Calculated properties

GGA-PBEsol run on monoclinic hafnium(IV) oxide [P2_1/c, #14], point defect As_O, net defect charge +5, arsenic displaced on relaxation to a quasi-interstitial position by the empty threefold oxygen site finished: arsenic–oxygen separation for the 5th closest O in the combined coordination environment of As and its unrelaxed site = 3.27 Å, k_stretch(As–O) for the 5th closest O to As among those adjacent to it or to its initial site = -0.6 eV/Å², arsenic–oxygen separation for the 6th closest O in the combined coordination environment of As and its unrelaxed site = 3.34 Å, k_stretch(As–O) for the 6th closest O to As among those adjacent to it or to its initial site = 0.0 eV/Å², distance r(As–Hf) to the 3rd nearest of the Hf atoms adjacent to As or to its site before relaxation = 3.62 Å, k_stretch(As–Hf) for the 3rd closest Hf to As among those adjacent to it or to its initial site = 1.2 eV/Å²
ωB97M-V/SMD//B3LYP-D4 run on first transition state in the aqueous cleavage of the Si-O bond of Si(CH=CH2)(CH3)2-OSiH3 (a cluster model of a silylated oxide or low-k film) by water (helped by H3PO4), 3 further explicit waters, etchant at 1 mol/L, associative path; at this point: Si-O forms and 2 H transfers finished: bond order (Wiberg) of the Si–O linkage to the departing fragment = 0.46, intrinsic atomic orbital (IAO) charge on the Si center = 1.49 e, leaving O atom charge (IAO) = -0.86 e, WBI of the forming Si–O bond = 0.20
PBEsol on r2SCAN+rVV10 geometries run on wurtzite AlN (10-10) slab model (space group P63mc, 6 cation layers, no substrate), dopants in the second cation layer: 1 Sc for Al in a bare 3×2 cell of 92 Å² (remark: the same calculation in r2SCAN+rVV10 missed its lab check) finished: E_seg, energy with the dopants at the segregated site minus that with them at the film center = -0.117 eV per Sc
r²SCAN run on Al5W [P6_322, #182], V_Al-O_i associate, vacancy on the 2b Al site, in a hole beside the vacant site (remark: not checked against measurements) finished: ΔE_f relative to the most stable O site (Al-rich limit set by E_f = 0 for a native defect) = 1.70 eV, ΔE_f relative to the most stable O site (W-rich limit set by E_f = 0 for a native defect) = 1.17 eV, ΔE_f relative to the most stable O site (midpoint chemical potentials) = 1.43 eV
TASK run on a Si vacancy near the interface of SiO2 on Si0.75Ge0.25(001) strained to Si, 7.8 Å into the Si0.75Ge0.25 from interface 1, at a site bonded to 1 Ge + 3 Si (remark: one site in one model; shallow levels aren't counted) finished: lowest-energy charge state with the Fermi level at the Si0.75Ge0.25 valence band edge = 0.00 e, thermodynamically stable charge state at E_F = E_CBM in Si0.75Ge0.25 = -2 e
PBE0-D3(BJ)//ωB97X-D3(BJ) run on the gas-phase dissociative ionization e⁻ + Nb(CF3)Cl4 → Nb(CF3)Cl3 + Cl⁺ + 2 e⁻ (remark: not checked against measurements) finished: thermodynamic energy threshold E_thr at 0 K = 16.06 eV
r2SCAN+rVV10 on rescaled r2SCAN geometries run on rhodium monosilicide (RhSi) [Pnma, #62], bound Cl–vacancy pair, with the vacancy on the Rh site,, Cl with 4 Si and 1 Rh neighbors, including Rh vacancy formation, chemical potentials from gaseous Cl2 for Cl and the pure element for Rh (remark: not checked against measurements) finished: solution energy without ZPE correction = 4.05 eV, dissolution energy with r2SCAN zero-point correction = 4.08 eV
r²SCAN run on amorphous In-Ga-O with In:Ga = 1:5, Ga atom (bonded to 4 O; 3.90 Å from the defect) at an O vacancy (charge 0; the missing O was bonded to 2 In and 2 Ga; nearest metals Ga at 1.0 Å, Ga at 2.2 Å, In at 2.2 Å, In at 2.8 Å and Ga at 3.2 Å) (remark: such values missed their lab check; a learned potential made the glass; the sign means little, as η is near 1) finished: ⁷¹Ga quadrupolar coupling constant C_Q = -22.7 MHz, EFG asymmetry parameter η = 0.92
HSE06 ΔSCF on r2SCAN geometries run on amorphous In-Ga-Zn oxide (In:Ga:Zn = 3:2:1), O atom (neighbours Ga at 1.90 Å (which has 4 O), In at 2.28 Å (5 O), In at 2.34 Å (6 O), In at 2.35 Å (5 O); 2.48 Å from the defect) at an O vacancy (charge 0; the missing O was bonded to 4 In; nearest metals In at 1.7 Å, In at 2.1 Å, In at 2.1 Å, In at 2.3 Å and Ga at 3.3 Å) (remark: not checked against measurements; a learned potential made the glass) finished: O 1s core-level shift (CLS) from the mean O binding energy in the pristine film = -0.28 eV
RPBE on r2SCAN geometries run on niobium disilicide (NbSi2) [P6_222, #180], point defect Fe_Si, chemical-potential range limited by precipitation of the pure elements or by vacancies forming spontaneously, without other compounds as competing phases (remark: not checked against measurements) finished: Fe impurity formation energy in the Nb-rich limit, referenced to bulk Fe = 0.62 eV, Fe impurity formation energy in the Si-rich limit, referenced to bulk Fe = 1.41 eV
r2SCAN+rVV10 run on γ-InSe (R3m) with Cd on 6.25% of the In sites (1.1×10²¹ cm⁻³), bulk layered crystal, periodic array of neutral dopants, site beside 3 Se and 1 In (in its layer's lower half, along z), at the undoped r2SCAN+rVV10 lattice, site symmetry 3m (remark: not checked against measurements; another form is close in energy, and other methods may prefer it) finished: average linear lattice expansion if the cell were free to relax = -0.247 %, lattice strain Δc/c₀ at zero stress = -1.885 %, eigenstrain perpendicular to the c axis = 0.572 %, Δa/a per unit doping concentration = -2.33 Å3, calculated band gap change due to dopant-induced lattice strain alone = -0.190 eV
RPBE on rescaled r2SCAN geometries run on aluminium (Al) [Fm-3m, #225], interstitial N paired with F sitting off-centre in the Al vacancy, supercell of 108 sites, d(F–N) = 3.16 Å, no host neighbors in common, CN(F–Al) = 3, CN(N–Al) = 3 (remark: not checked against measurements; may include binding to the vacancy beside F; the interaction reaches far, so further shells and periodic images may matter) finished: E_b (positive if bound) = -0.563 eV
LDA on r2SCAN+rVV10 geometries run on metal–ferroelectric–metal stack (P4mm PbTiO3 (001) film, VN (001) electrodes, short-circuited), 16 cation planes thick, ending in TiO2 below and PbO above, rock-salt VN strained to fit the film, abrupt single-domain model, at the bottom electrode (remark: the same calculation in r2SCAN+rVV10 missed its lab check; the electrode is strained by up to 5.3%; sensitive to spin; carriers spilled into the film in r2SCAN+rVV10, so barriers and fields reflect a pinned band edge, not the interface; electrons in the film probably pin an interface's barrier; sensitive to the k-mesh; includes any change in the interface's bonding) finished: n-type SBH difference between polarization states (away from minus toward the electrode) = 0.29 eV
HSE06 on r2SCAN+rVV10 geometries run on bilayer of GaSe-type In2SeTe (Se-In-In-Te from the bottom) in AbbA BccB stacking, site order: bottom to top, uppercase = anion (remark: not checked against measurements) finished: valence band edge vs. the vacuum level above the top surface (at 0.15 of the way along Γ→K) = -5.544 eV, VBM weight on layer 1 from the bottom = 60 %, VBM weight on layer 2 from the bottom = 40 %, zone-center conduction-band minimum (CBM) measured from the upper-surface vacuum level = -4.025 eV, layer-resolved CBM weight (layer 1, numbered bottom to top) = 34 %, layer-resolved CBM weight (layer 2, numbered bottom to top) = 66 %
ωB97M-V//r2SCAN+rVV10 with a CCSD(T) cluster correction run on H-covered Ge(111), reaction SiH3CH3(g) + H* → SiH2CH3* + H2(g) (exchange with a surface group; the two bonds swap partners) at a surface Ge atom, surface supercell of 1.25 nm² (remark: not checked against measurements) finished: activation barrier relative to the adsorbed state = 2.60 eV, apparent barrier referenced to separated reactants = 2.37 eV, reverse reaction barrier relative to the adsorbed product state = 2.78 eV, overall energy barrier including desorption (largest rise from any state to a later one) = 2.60 eV
r²SCAN run on oxygen vacancy near the a-ZrO2/a-Al2O3 interface, d = 5.2 Å from interface 1 into a-Al2O3, local coordination 3 × Al, E_F = E_V (a-ZrO2), μ ref. O2 molecule (remark: one site in one model; a nearby site is lower; a lower state of another sort isn't counted; a lower structure may be missing; not checked against measurements) finished: formation energy, charge state +2 = 3.21 eV
HSE run on ordered Mg0.5Zn0.5Se [P-4m2, #115], point defect As_Zn, alloy with ordered site occupancies finished: nearest-neighbour As–Se distance, charge state -1 = 2.56 Å, As dopant offset from the lattice site at q = -1 = 0.93 Å
harmonic transition-state theory on r2SCAN+rVV10//rev-vdW-DF2 run on reaction Al(C2H5)(EtCp)* → Al(EtCp)* + C2H5* on Al-terminated NiAl(100) (remark: the same calculation in rev-vdW-DF2 missed its lab check on barriers; an adsorbate's ring lies on the surface, and has nearly left its metal; the saddle is mainly another motion than the bond's breaking) finished: log10 of the forward rate constant in s⁻¹ at 200 °C = 8.0, log10 of the forward rate constant in s⁻¹ at 300 °C = 8.7, log10 of the forward rate constant in s⁻¹ at 400 °C = 9.2, log₁₀(k_−1/s⁻¹), reverse step, per site with θ = 1 for each reacting adsorbate, T = 300 °C = 5.1
LAK on r2SCAN geometries run on amorphous In-Zn-O with In:Zn = 1:1, Zn atom (bonded to 4 O; 3.39 Å from the defect) at an O vacancy (charge +2; the missing O was bonded to 2 In and 2 Zn; nearest metals Zn at 2.1 Å, Zn at 2.2 Å, In at 2.3 Å, In at 2.8 Å and In at 3.3 Å) (remark: such values missed their lab check; a learned potential made the glass) finished: ⁶⁷Zn quadrupole coupling constant (C_Q) = 17.5 MHz
rev-vdW-DF2//r2SCAN+rVV10 run on bare ZrN(100) following oxygen adsorption, 7.2 × 10¹⁴ cm⁻² O added, reaction H2O(g) → O(surface) + H2(g), cell area 0.84 nm² (remark: not checked against measurements; a rebuilt layer, which a real surface needn't reach; the slab may be too thin) finished: average reaction energy from zero to this coverage = -1.56 eV
PBE0-D3(BJ)//ωB97X-D3(BJ) run on product complex (PC) for TaH3(CH3O)2 + H2 → TaH4(CH3O) + CH3OH (protolysis, gas phase), S = 0 (remark: not checked against measurements) finished: H − H(separated reactants) at 298 K = 112.7 kJ/mol
HSE06 (relaxed in HSE06) run on H_i defect in amorphous In-Si-Zn oxide, cation ratio In:Si:Zn = 3:1:2, realization no. 2 of the 145-atom cell (remark: a learned potential made the glass; the activation energy is too high, to judge by measurements on In-Ga-Zn oxides) finished: long-range migration barrier from the lowest-energy site, charge state +1 = 1.42 eV
r²SCAN run on Ti impurity at the bcc W Σ9 (114)[1-10] symmetric tilt GB, on W sites, solute coverage 1.17 atoms/nm² finished: min. Ti-W interatomic distance, d_min = 2.71 Å, net atomic charge of the Ti solute from Bader analysis = 1.39 e, additional expansion perpendicular to the boundary plane vs. the clean boundary = 0.01 Å
ωB97M-V/C-PCM//B3LYP-D4 run on the aqueous cleavage of the Ge-Si bond of Ge(OH)3-SiH3 (a cluster model of SiGe) by F⁻ with NH4⁺, 3 further explicit waters, etchant at 1 mol/L, its parts already together, an alternative to the lowest path found, associative path (remark: this method missed its lab check; ωB97M-V's barriers for Ge and SiGe are far above those from measured etch rates) finished: Gibbs free energy barrier at 25 °C (largest rise from the reactants or any preceding minimum) = 141.6 kJ/mol